Simulation summary

crystal & symmetry & system & theory & remark & top optical phonon [cm-1] \\
\hline
cubic MnZn & Pm$\bar{3}$m & - & MACE-MPA-0 (machine-learned potential) & without LO-TO splitting & 221 \\
rhombohedral AlBN$_{2}$ & R3m & (0001) in-plane biaxial strain of +1%, no out-of-plane cell relaxation & PET-MAD-S 1.6 (machine-learned potential) & without LO-TO splitting & 1039 \\
InGa3Se3S & P3m1 & +4.5% uniaxial strain along [1-100] & PBE+D3(BJ) & without LO-TO splitting & 294 \\
trigonal lithium aluminum disulfide & P3m1 & -1.5% isotropic strain within the (0001) plane & WC & without LO-TO splitting & 573 \\
In7PAs3Sb3 & Imm2 & - & PET-OMAD-S (machine-learned potential) & without LO-TO splitting & 282 \\
orthorhombic Zr$_{2}$SiGe & Pmmm & - & PET-OMat-S (machine-learned potential) & without LO-TO splitting & 321 \\
ZnHg4S5 & I-4m2 & - & r2SCAN & without LO-TO splitting & 283 \\
rhombohedral Ni$_{3}$SeO$_{6}$ & R3 & - & PET-OMat-S (machine-learned potential) & without LO-TO splitting & 627 \\